DFT results

## ZrSSe, 2D form
HSE06@PBE results
EA: 4.64 eV